Simulation summary

Q: What does scalar-relativistic CCSD(T) give for an isolated pair of neutral Rb and Zr atoms (lowest electronic state found, relative to the separate atoms) (remark: not checked against measurements)?
A: The potential energy of interaction with the atoms 0.9 Å apart is 306.5 eV, the potential energy of interaction with the atoms 1 Å apart is 204.5 eV, the potential energy of interaction with the atoms 1.1 Å apart is 138.1 eV, the potential energy of interaction with the atoms 1.2 Å apart is 94.17 eV, the potential energy of interaction with the atoms 1.3 Å apart is 64.59 eV and the potential energy of interaction with the atoms 1.4 Å apart is 44.65 eV.

Q: What does PBE0-D3(BJ)//ωB97X-D3(BJ) give for the gas-phase DEA reaction ReBr4 + e⁻ → ReBr3⁻ + Br (remark: not checked against measurements)?
A: The thermochemical threshold at 0 K is 0.25 eV.

Q: What does r²SCAN+rVV10 give for the reaction O-H* + MoO2Cl2 → O-MoO2Cl* + HCl at a full inhibitor layer of acetic acid (bound by AcOH + OH* → C2H3O2* + H2O; 3.4 per nm²), less one molecule per cell, on amorphous SiO2 with 4.1 OH/nm² (1.45 nm² supercell) (remark: not checked against measurements; one patch of a glass that a learned potential made; the separated products may be too high; the slab has a lower form)?
A: The overall reaction energy, separated reactants to separated products is 0.05 eV.

Task: estimate the a collision-limit estimate on PBE0-D3(BJ) result for the gas-phase reaction InCl3(NH3) → InCl3 + NH3 (remark: not checked against measurements).
Answer: log10 of the upper-bound first-order rate constant (s⁻¹) in the high-pressure limit at 200 °C 3.8, log10 of the upper-bound first-order rate constant (s⁻¹) in the high-pressure limit at 300 °C 6.1 and log10 of the upper-bound first-order rate constant (s⁻¹) in the high-pressure limit at 400 °C 7.7

Task: estimate the a collision-limit estimate on ωB97M-V//PBE0-D3(BJ) result for the gas-phase reaction WOF4(PMe3) → WOF4 + PMe3 (remark: not checked against measurements).
Answer: log10 of the upper-bound first-order rate constant (s⁻¹) in the high-pressure limit at 200 °C 7.3, log10 of the upper-bound first-order rate constant (s⁻¹) in the high-pressure limit at 300 °C 9.0 and log10 of the upper-bound first-order rate constant (s⁻¹) in the high-pressure limit at 400 °C 10.3

Task: estimate the detailed balance with unit sticking on rev-vdW-DF2 result for Al(N(CH3)2)2F/γ-TiAl(110) (Al-terminated) (remark: this method missed its lab check on binding energies).
Answer: log10 of the rate constant for desorption in s⁻¹ at 200 °C -10.4, log10 of the rate constant for desorption in s⁻¹ at 300 °C -5.1 and log10 of the rate constant for desorption in s⁻¹ at 400 °C -1.5

Task: estimate the LAK + Landauer transport result for silicon replacing aluminum at a Σ9 (221)/[1-10] symmetrical tilt grain boundary in NiAl with the CsCl structure (solute coverage of 4.06 nm⁻²) (remark: the same calculation in r2SCAN missed its lab check on pure metals' clean boundaries; a lower structure may exist; may not be converged).
Answer: increase in resistance-area product over the clean boundary -0.11 fΩ m², resistance-area product 1.07 fΩ m², mean reflection coefficient for electrons 53.1 % and Landauer conductance per unit area 0.4967 ×10¹⁵ S/m²

Q: What does PBEsol give for wurtzite-type AlN with lithium substituted on 4.17% and titanium on 8.33% of the cation sites (stress-free, single Al42Ti4Li2N48 special quasirandom structure, collective polarization reversal through the hexagonal-BN-like intermediate) (remark: not checked against measurements)?
A: The barrier height for polarization switching is 121.1 meV per formula unit, the end-point energy difference of the switching path (final minus initial) at fixed dopant arrangement is -4.9 meV per formula unit and the spontaneous polarisation along c, taken as half the switched charge is 129.8 μC cm⁻².

Q: What does rev-vdW-DF2//r²SCAN+rVV10 give for the reaction Cl* + H* → HCl(g) (recombinative desorption) at an adatom and the nearest rest atom (Si-Cl and Ge-H) on otherwise clean adatom-terminated Si(111)(2×2) (1.54 nm² surface cell) (remark: not checked against measurements)?
A: The overall reaction energy, products separated is 1.92 eV, the reaction energy, final state = products on the surface before desorption is 1.61 eV and the E_des (product) is 0.31 eV.

Q: What does RPBE on r²SCAN+rVV10 geometries give for one Ru atom on free-standing graphene with a six-atom hole (one ring) whose 6 rim atoms each carry one H (remark: the same calculation in r2SCAN+rVV10 missed its lab check; a lower state that displaces an atom of the sheet isn't counted; a site away from the opening is lower)?
A: The −ΔE_ads at the most stable site, relative to the free atom is 1.28 eV and the energy change from an adatom on the pristine sheet to the most stable site is -0.37 eV.

Task: estimate the rev-vdW-DF2 result for *CH2C(O)CHCC(C)CC → *CHC(O)CHCC(C)CC + *H over Ru(10-11).
Answer: C-H separation at the saddle point for the dissociating bond 1.60 angstrom, imaginary frequency of the transition state (magnitude, rigid slab) 956 cm⁻¹, total net Bader charge of the adsorbed species in the TS geometry -2.15 e and zero-point energy contribution to the forward activation barrier -0.15 eV

Task: estimate the RPBE on r²SCAN+rVV10 geometries result for the short-circuited Ti/wz-Ga0.67Sc0.33N/Ti heterostructure with all layers (0001)-oriented (8 cation monolayers, zigzag-chain minority-cation order, hcp Ti epitaxially strained to the film, single-domain state) (remark: the same calculation in HSE06 missed its lab check; an electrode reconstructed; an interface reacted).
Answer: electron barrier height for polarization directed away from the interface 0.90 eV, n-type Schottky barrier with polarisation pointing towards the interface 1.44 eV, hole injection barrier at the electrode from which the polarization points away 2.29 eV and p-type SBH (polarization into the interface) 1.74 eV

Q: What does CCSD(T) with measured sublimation enthalpies give for the reaction MoCl4(g) + 2 CH3CH(CH3)OH(g) → Mo(s) + 2 CH3C(CH3)O(g) + 4 HCl(g)?
A: The reaction enthalpy at 298 K is 0.60 eV.

Q: What does HSE06 give for the N_O–Al_Ti complex in anatase (TiO2) (energetically preferred configuration in each charge state) (remark: not checked against measurements)?
A: The ΔV_rel (q = +4, E_F = E_V) is 17.8 Å^3, the relaxation volume of the defect with charge +4, electron chemical potential at the CBM is 17.0 Å^3, the slope of defect formation energy vs. (001) biaxial tensile strain, charge state +4, Fermi level at VBM is -129 meV/%, the strain derivative of the defect formation energy for uniaxial stress along [100] (tensile strain positive), charge state +4, E_F at the VBM, minimum over defect orientations is -127 meV/% and the formation energy change per unit tensile strain under [100] uniaxial stress, highest value over orientations, q = +4, E_F at the valence band maximum is 24 meV/%.

Task: estimate the r²SCAN ΔSCF result for an In atom (neighbours O at 2.03, 2.05, 2.21, 2.25 and 2.31 Å; nearest metal Ga at 2.88 Å; 2.4 Å from the defect) at an O vacancy (charge +2; the missing O was bonded to 2 In and 2 Zn; nearest metals In at 2.2 Å, In at 2.4 Å, Zn at 2.7 Å, Zn at 2.9 Å and Zn at 3.1 Å) in melt-quenched amorphous InGaZnO4 (quench rate 270 K/ps) (remark: not checked against measurements; a learned potential made the glass; without the cell's charged background, about 0.2 eV higher per unit of positive charge).
Answer: XPS chemical shift ΔE_b of the In 3d level relative to its mean in the defect-free film 0.59 eV

Q: What does harmonic transition-state theory on optB88-vdW//rev-vdW-DF2 give for the reaction Ir(EtCp)(cod)* + O* → Ir(cod)* + cyclo[C(CH2CH3)(O)CHCHCHCH]* on Ir(111) (cod: 1,5-cyclooctadiene) (remark: the same calculation in rev-vdW-DF2 missed its lab check on barriers; DFT didn't follow the whole path)?
A: The log10 of the forward rate constant in s⁻¹ at 200 °C, per site at unit coverages is 6.9, the log10 of the forward rate constant in s⁻¹ at 300 °C, per site at unit coverages is 7.8, the log10 of the forward rate constant in s⁻¹ at 400 °C, per site at unit coverages is 8.5 and the log10(k_rev/s⁻¹) at 300 °C, per site at unit coverages is -11.7.